First-principles data

We ran LAK on r2SCAN geometries on an O atom (bonded to 2 In and 1 Zn; 3.67 Å from the defect) at an O vacancy (charge +2; the missing O was bonded to 1 Ga and 2 Zn; nearest metals Zn at 2.1 Å, Zn at 3.1 Å, Zn at 3.3 Å, Zn at 3.4 Å and In at 3.4 Å) in amorphous InGaZnO4 of low density (5.24 g/cm³) (remark: such values missed their lab check; a learned potential made the glass; includes a lasting rearrangement of the glass) and found that its ¹⁷O quadrupolar coupling constant C_Q is 4.55 MHz.
We ran r2SCAN+rVV10 on the reaction O-H* + Ru(acac)2(CO)2 → O-Ru(acac)(CO)2* + Hacac (Ru(acac)2(CO)2 = bis(acetylacetonato)dicarbonylruthenium) at a full inhibitor layer of acetic acid (bound by AcOH + OH* → C2H3O2* + H2O; 3.4 per nm²) on amorphous SiO$_2$ surface with an OH density of 4.1 nm⁻² (1.45 nm² supercell) (remark: not checked against measurements; one patch of a glass that a learned potential made; other bonds change too; the slab has a lower form) and found that its energy change of reaction from isolated reactants to adsorbed products is 0.62 eV and its reaction energy from the separated reactants to the separated products is 0.70 eV.